Simulation summary

Calculations on a shorted capacitor of polar (Pca21) Hf0.5Zr0.5O2 (001) between O-ended RuO2(100) electrodes (8 cation planes thick, ordered alloy, rutile RuO2 strained to fit the film, abrupt single-domain model, polarization counted from cubic fluorite, with 1 O removed for each outermost cation at its top interface, polarized away from the top interface, at the interface that the polarization points away from) with r2SCAN+rVV10 (remark: not checked against measurements; an electrode reconstructed; the film reconstructed here) yield an areal density of contacts from the film's Zr to the electrode's Ru of 6.3 per nm², a shortest length of contacts from the film's Zr to the electrode's Ru of 2.82 Å and a mean length of contacts from the film's Zr to the electrode's Ru of 3.25 Å.